formula, system, functional, remark, segregation energy relative to a substitutional site in bulk Cu (negative = favorable segregation) [eV]
S-doped Σ13 (320)[001] symmetric tilt grain boundary in fcc Cu, "on a Cu site at a distance of 3.4 Å from the grain boundary plane, 1 solute atom per 0.69 nm² of boundary", r2SCAN, this method missed its lab check, -0.58